DFT results

[LDA] Sc4AlGaN6 (C2) (remark: doubtful): electron effective mass m* = 0.35 mₑ
[PBE] SiGe (P-6m2), +1.6% uniaxial strain along [11-20], other dimensions held: mean nearest-neighbour (NN) spacing = 2.425 angstrom, shortest Si–neighbor distance in the first coordination shell = 2.396 angstrom, first-shell Si bond distance (max.) = 2.443 angstrom
[AM05] W2MoIrO8 (Cmm2): theoretical energy gap = 0.00 eV
[rev-vdW-DF2] ZnGe2HfO5 (P3m1): average volume per atom = 15.1 A^3/atom
[PET-OMat-S (machine-learned potential)] GeSb2Se4 (I-4m2): average volume per atom = 26.8 A^3/atom
[LDA] Li2CoGeO4 (P2/m): electronic DOS in a window of about ±0.2 eV centered on the Fermi energy = 0.450 states/eV per atom, DOS spin polarization near EF = -74.84 %, maximum local spin moment = 2.493 μ_B
[MACE-MPA-0 (machine-learned potential)] MgZnO2 (R-3m), +2.4% biaxial strain in the (0001) plane, other dimensions held: lowest zone-center optical phonon frequency (negative if imaginary) = 133.9 cm-1
[AM05] CdHg5Te6 (P31m) (remark: doubtful: it includes the strain energy of another functional's geometry): formation energy = -0.21 eV atom⁻¹
[SevenNet-l3i5 (machine-learned potential)] Li2TaNbO6 (Pmm2): average volume per atom = 12.9 A^3/atom
[revTPSS] TaNbN2 (C2), -2.4% uniaxial strain along [100]: harmonic average of the effective mass of holes over crystal directions = 0.789 mₑ, strain energy Es = 13.15 meV/atom, uniaxial stress (tension positive) = -16.16 GPa
[SevenNet-l3i5 (machine-learned potential)] SrMg2F6 (P-3m1): average volume per atom = 12.5 A^3/atom
[r²SCAN] CdHgS2 (P3m1): lowest zone-center optical phonon frequency (negative if imaginary) = 29.44 cm-1
[PBE] SnGe3Si2N8 (Pm), +3% shear strain between [001] and [010] (remark: doubtful): harmonic average of the effective mass of holes over crystal directions = 1.569 mₑ
[r²SCAN] SiZr3O8 (Pmmm): formation energy = -3.09 eV atom⁻¹
[PBE] GePbCSn (P3m1), +3% biaxial strain in the (0001) plane, other dimensions held (remark: doubtful): electronic DOS in a window of about ±0.2 eV centered on the Fermi energy = 0.249 states/eV per atom, mean Fermi velocity ⟨vF⟩ = 3.420 10⁵ m/s
[r2SCAN0] ScInN2 (P4/mmm), +1% uniaxial strain along [110], other dimensions held: theoretical minimum direct band gap = 2.887 eV
[rVV10] InSbSe3 (R3m): formation energy = -0.37 eV atom⁻¹
[PBE] HfTa3N4 (R-3m), at 2 GPa: a = 3.141 angstrom, c lattice constant = 30.64 angstrom, D_calc = 14.79 g/cm³, mean nearest-neighbour (NN) spacing = 2.211 angstrom, avg. NN distance at the Hf site (6 neighbors) = 2.243 angstrom
[PBEsol] HfMoN2 (P-3m1): formation energy = -1.05 eV atom⁻¹
[PET-OMAD-S (machine-learned potential)] GeTiCSn (P3m1): arithmetic mean of the Voigt and Reuss shear moduli = 28.50 GPa, Young's modulus (Voigt–Reuss–Hill average) = 77.31 GPa, single-crystal elastic constant C11 = 111.8 GPa, single-crystal elastic constant C12 = 63.11 GPa, single-crystal elastic constant C13 = 73.40 GPa, single-crystal elastic constant C33 = 198.8 GPa
[LDA] Sc4InN5 (Immm) (remark: doubtful: it includes the strain energy of another functional's geometry): formation energy = -1.90 eV atom⁻¹
[GFN1-xTB (tight binding)] wurtzite gallium mononitride: incompressibility = 98 GPa; vs experimental value: bulk modulus 194 GPa (hexagonal, Voigt average of measured single-crystal stiffnesses)
[GW (G0W0@PBE)] mercury(II) sulfide (P3221), on the lattice of HgSe: theoretical minimum direct band gap = 3.275 eV; vs experimental value: unstrained HgS (α (cinnabar, hexagonal), P3121): band gap 2.0 eV
[PET-MAD-S 1.6 (machine-learned potential)] h-magnesium monoxide: incompressibility = 135 GPa; vs experimental value: MgO (Fm-3m): bulk modulus 162.2 GPa (298 K, isothermal)